rearranged form of amorphous SiO2 with free OH, then modified (added HCl: 4.1 per nm²), recoil ejection of SiCl2 from the surface, kick along the outward normal to the group SiCl2 as a whole, which has 2 Si-O bonds to the surface and whose Si lies 1.29 Å below the highest atom, 1.45 nm² cell at 0 K / PBEsol on r²SCAN geometries (remark: not checked against measurements; a learned potential made the glass) / energy required to fully detach neutral SiCl$_{2}$ without re-optimisation of either fragment: 10.13 eV
O vacancy near the interface of SiO$_{2}$ on a Si$_{0.75}$Ge$_{0.25}$(001) layer strained to the Si lattice, 5.6 Å from interface 1 on the amorphous SiO$_{2}$ side / r2SCAN (remark: one site in one model; shallow levels aren't counted) / charge state with the lowest formation energy at every Fermi level in the Si$_{0.75}$Ge$_{0.25}$ gap: 0.00 e